Calculations on hexagonal SnNiNb in P6_3/mmc with HSE06 hybrid DFT yield a density of states within about 0.2 eV of the Fermi level of 0.381 states/eV per atom.
With AM05+SOC, we obtain for hexagonal BiTiTe2 in P-6m2 a density of states within about 0.2 eV of the Fermi level of 0.766 states/eV per atom, a largest spin moment on one atom of 0.225 μB and a largest orbital moment on one atom, in size of 0.012 μB.